1. beta-Li3TaO4, cobalt replacing lithium (Co_Li) (site 3 of 3), 1 of 12 replaced: BEEF-vdW (remark: doubtful: it includes the strain energy of another functional's geometry) substitution energy 3.93 eV
2. Mg2Zn3SSe4 (Imm2), Be substituting for Mg (next to 4 Se), 1 in 10: HSE06 substitution energy 1.13 eV
3. InAl3B2As6 (P1), mercury replacing boron (Hg_B) (site 1 of 2), 1 of 4 replaced: LDA (remark: doubtful: it includes the strain energy of another functional's geometry) substitution energy -0.87 eV
4. Ti2Pd2InGa (P-6m2), manganese replacing titanium (Mn_Ti), 1 of 12 replaced: MS1 (remark: doubtful: it includes the strain energy of another functional's geometry) substitution energy 0.44 eV
5. HfTiSb (P4/nmm), tin replacing antimony (Sn_Sb), 1 of 8 replaced: r²SCAN substitution energy 0.45 eV
6. TaRhAl2 (P4/mmm), titanium replacing tantalum (Ti_Ta), 1 of 8 replaced: MS0 (remark: doubtful: it includes the strain energy of another functional's geometry) substitution energy -0.52 eV
7. SrAgSi (P6_3/mmc), calcium replacing strontium (Ca_Sr), 1 of 8 replaced: r2SCAN+SOC (remark: doubtful: it includes the strain energy of another functional's geometry) substitution energy 0.14 eV
8. CdZn5S5Se (Cm), arsenic replacing sulfur (As_S) (site 1 of 5), 1 of 15 replaced: r²SCAN substitution energy 2.62 eV